Computed values

GeMn₂Te₄ (space group Pnma) by r2SCAN+rVV10 → shear modulus 20 GPa, tensile modulus 51 GPa
CuK₂Li₁₃O₁₆Si₄ (space group C2/m) by DFT (r2SCAN) → shear modulus 40 GPa, tensile modulus 103 GPa
LaPb₇ (space group P4/mmm) by DFT (r2SCAN) → shear modulus 14 GPa, tensile modulus 39 GPa
CaMg₇O₈ (space group Fm3̄m) by DFT (PBEsol) → shear modulus 113 GPa, tensile modulus 271 GPa
F₈Mo₉O₂₃ (space group Cm) by r2SCAN+U+rVV10 → shear modulus 39 GPa, tensile modulus 95 GPa
IrPt3Si2 (space group I-42d) by DFT (r2SCAN) → shear modulus 95 GPa, tensile modulus 253 GPa
Ca6TiO8 (space group Fm-3m) by DFT (r2SCAN) → shear modulus 78 GPa, tensile modulus 190 GPa
AgBiCdY₅ (space group Fmmm) by DFT (r2SCAN) → shear modulus 30 GPa, tensile modulus 78 GPa
Co₈O₃₂OsS₇ (space group Pm) by r2SCAN+U → shear modulus 42 GPa, tensile modulus 106 GPa
F₁₂LiMg₄Rh (space group I4₁md) by DFT (r2SCAN) → shear modulus 46 GPa, tensile modulus 119 GPa
Ge₅O₂₅V₆ (space group R3̄) by DFT (r2SCAN) → shear modulus 33 GPa, tensile modulus 76 GPa
Mo3Al2C (space group P4132) by DFT (r2SCAN) → shear modulus 91 GPa, tensile modulus 241 GPa